Simulation summary

InV3C2 (P6_3/mmc, #194) was studied in DFT (r2SCAN), where its density of states within about 0.4 eV of the Fermi energy equals 0.607 states/eV per atom. PdMoNb (P4/nmm, #129) (-2% biaxial strain in the (001) plane) was studied in DFT (r2SCAN), where its unit-cell parameter a equals 3.175 Å, its unit-cell parameter c equals 9.481 Å, its volumetric mass density equals 10.26 g cm⁻³, its average nearest-neighbor distance ⟨dNN⟩ equals 2.683 Å, its minimum first-shell distance around Pd equals 2.674 Å and its first-shell Pd bond distance (max.) equals 3.175 Å. Within PET-MAD-S 1.6 (machine-learned potential), magnesium indium sulfide (MgIn2S4) (I-4, #82) is found to have a formation energy per atom of -1.0 eV per atom. Sr4Ca (R-3m, #166) (on the lattice of BaSr4) was studied in hybrid DFT (HSE06), where its density of states within about 0.2 eV of the Fermi energy equals 1.300 states/eV per atom. Within DD-r2SCANH, magnesium metasilicate (MgSiO3) (Ibam, #72) (+2.25% shear strain between [001] and [010]) is found to have a computed minimum direct band gap of 9.236 eV. Measurements on unstrained MgSiO3 (enstatite, Pbca) find a band gap of 8.8 eV (300 K, normal-incidence specular reflectance). BaGeAs2O8 (C2/m, #12) (-1% biaxial strain in the (001) plane) was studied in DFT (r2SCAN), where its unit-cell parameter a equals 8.025 Å, its b-axis lattice constant equals 5.271 Å, its unit-cell parameter c equals 7.858 Å, its volumetric mass density equals 4.894 g cm⁻³, its minimum first-shell distance around Ge equals 1.840 Å and its first-shell Ge bond distance (max.) equals 1.894 Å. Within WC, Mg2Ge2P3As (C2) is found to have a formation energy per atom of -0.3 eV per atom. Within DFT (r2SCAN), Cd2ZnHgSSe3 (Cm, #8) is found to have a direction-averaged hole mass mh (harmonic mean) of 0.203 m_0, a max. Γ phonon freq. (computed cell) of 290.9 cm-1 and a HgZn3SSe3–HgCd3SSe3 mixing energy (Cm endmembers as reference) of 2.999 meV/atom.